- (100)-oriented YSc2In2N5 surface (space group #12), slab thickness = 4.7 Å: r²SCAN electron work function 5.06 eV
- BaFe2Se3 (space group #62): GGA-PBEsol (remark: not the ground state) ΔEf -0.80 eV atom⁻¹
- (001)-oriented BaPtAs surface (space group #198), slab thickness = 6.7 Å: GGA-PBEsol specific surface energy 0.76 J m-2
- trigonal selenium (space group #154), substitutional S (SSe), substitution level 1/27: LDA (remark: doubtful: it includes the strain energy of another functional's geometry) substitution energy 0.01 eV